Simulation summary

monoclinic AuIn4Ni7 [P2/m, no. 10]
functional: DFT-r2SCAN
heat of formation: -0.06 eV per atom

orthorhombic MoRu3Si3Ti2 [Amm2, no. 38]
functional: DFT-r2SCAN
heat of formation: -0.71 eV per atom